a-SiO$_2$ slab carrying 1.4 free OH per nm² of surface, etch step (*O)2SiF2 + HF(g) + HF(g) → (*O)SiF3 + *OH + HF(g) (HF breaking the Si-O back bond, with a second HF as the proton's relay; once the site has reacted with 1 HF), at the Si that starts bonded to F at 1.58, F at 1.58, O at 1.59 and O at 1.61 Å, whose 1.59 Å bond breaks, 1.45 nm² cell by r²SCAN+rVV10 (remark: one patch of a glass that a learned potential made; one site of one small amorphous model; the surface is metastable, as it has a lower form) -> E$_{HOMO}$ − E$_{vac}$ of the slab before reaction -8.19 eV, position of the slab's lowest empty level prior to reaction, with the vacuum level set to zero -2.19 eV